Simulation summary

We ran HSE06 on H in an interstitial position (H(i)) in SrAlF5 (strontium aluminum fluoride) [#14] and found that its ε(-/+) − Ev is 6.58 eV and its Ec − ε(-/+) is 3.24 eV.